Calculated properties

When monoclinic AgAsAuCs₄P (Cm) is calculated with r2SCAN, the hole effective mass (harmonic mean over directions) is 1.071 m0, the highest Γ-point phonon frequency of the simulation cell is 285.9 1/cm and the ΔE_mix vs. Amm2 Cs₄Ag₂PAs and Amm2 Cs₄Au₂PAs is -0.628 meV/atom.
We ran PBEsol on RbNaLi2Se2 (P4mm) (remark: doubtful) and found that its hole effective mass (harmonic mean over directions) is 0.901 m0.